DFT results

Task: estimate the ωB97M-V/SMD//B3LYP-D4 with no outer waters result for [Ag(NH3)(H2O)3]⁺(aq) (roughly tetrahedral, singlet).
Answer: intrinsic atomic orbital partial charge on silver 0.72 e, intrinsic atomic orbital charge on the ammonia ligand 0.15 e, mean net charge per inner-sphere water molecule in the intrinsic atomic orbital basis 0.04 e and IAO partial charge of the most positively charged hydrogen atom 0.423 e

Q: What does ωB97M-V/SMD//B3LYP-D4 with no outer waters give for aqueous [AgCl(OH)]⁻ (linear, singlet)?
A: The intrinsic atomic orbital partial charge on silver is 0.60 e, the IAO charge q(Cl) of the ligand atom is -0.79 e, the hydroxo ligand charge q(OH) from IAO population analysis is -0.82 e and the IAO partial charge of the most positively charged hydrogen atom is 0.364 e.

Q: What does ωB97M-V/SMD//B3LYP-D4 with no outer waters give for [Ag(SO4)(H2O)3]⁻ in aqueous solution (distorted tetrahedral, singlet, ligand bound by 1 sulfuryl O; ligand, in any protonation state: sulfate) (remark: a structure keeps a stray imaginary mode)?
A: The intrinsic atomic orbital partial charge on silver is 0.76 e, the partial charge of the coordinated SO4 group in the intrinsic atomic orbital basis is -1.74 e, the mean net charge per inner-sphere water molecule in the intrinsic atomic orbital basis is -0.01 e and the IAO partial charge of the most positively charged hydrogen atom is 0.430 e.